| crystal | symmetry | system | method | remark | surface energy [J/m²] |
|---|---|---|---|---|---|
| ThHf2N4 | Cmcm | (130) surface | r²SCAN | - | 1.34 |
| Cl2InTl(201) | P4mm | - | r²SCAN+rVV10 | - | 0.29 |
| Al2LiN6TaW2(021) | Cmc21 | - | r²SCAN | perhaps lowered by a distortion | 2.30 |
| Al2BN3 | Cmc21 | (110) surface | r²SCAN | - | 1.82 |